DFT results

Within LAK on r²SCAN geometries, an O atom (neighbours Ga at 1.96 Å (which has 4 O), In at 2.19 Å (5 O), In at 2.21 Å (5 O), In at 2.25 Å (5 O); 2.71 Å from the defect) at an O vacancy (charge +2; the missing O was bonded to 2 In, 1 Ga and 1 Zn; nearest metals Ga at 2.1 Å, In at 2.2 Å, In at 2.7 Å, Zn at 2.9 Å and Ga at 3.1 Å) in InGaZnO₄ (amorphous, low density, 4.75 g/cm³) (remark: such values missed their lab check; a learned potential made the glass; includes a lasting rearrangement of the glass) is found to have a quadrupole coupling C_Q of ¹⁷O of 1.43 MHz and a field-gradient asymmetry η of 0.53.